| compound | space group | system | theory | remark | result |
|---|---|---|---|---|---|
| InGaZnO₄ | P2/m | aluminum–fluorine complex (Al_Ga–F_O), chemically ordered alloy | hybrid DFT (HSE06) | - | binding energy (positive if they attract) (Fermi level at the valence band's top) 0.08 eV; binding energy (positive if they attract) (Fermi level at mid-gap) 0.08 eV; binding energy (positive if they attract) (Fermi level at the conduction band's bottom) 0.08 eV; binding energy (positive if they attract) (between neutral defects) 0.08 eV |
| β-Si₃N₄ | P6₃/m | phosphorus–titanium complex (P_Si–Ti_Si) | hybrid DFT (HSE06) | some electrons of P_Si–Ti_Si(-5) may be the host's own; P_Si–Ti_Si(-5) may not be converged; some electrons of P_Si(-3) may be the host's own | binding energy (positive if they attract) (Fermi level at the conduction band's bottom) -1.14 eV |